We ran r2SCAN+U on Na2Ca6Mn8Si15H3O42(BO3) (P1) and found that its bulk modulus is 91 GPa. We ran r2SCAN+rVV10 on RbGa₄Ge (Pmn2₁) and found that its bulk modulus is 29 GPa. We ran r²SCAN on lanthanum polyphosphate (C222₁) and found that its bulk modulus is 69 GPa. When Bi₂₀Se₃ (P3̄m1) is calculated with r2SCAN+D4, the bulk modulus is 33 GPa. When cristobalite-like germanium(IV) selenide (I4̄2d) is calculated with r2SCAN+rVV10, the bulk modulus is 23 GPa. We ran r2SCAN+rVV10 on Cs₂Rb₂PdTe₂Cl₂ (Cmmm) and found that its bulk modulus is 23 GPa. When Li₂Mg₂Hf₃B₁₀ (P3m1) is calculated with r²SCAN, the bulk modulus is 96 GPa. We ran r2SCAN+rVV10 on BiSb₃S₆ (P2₁/m) and found that its bulk modulus is 34 GPa.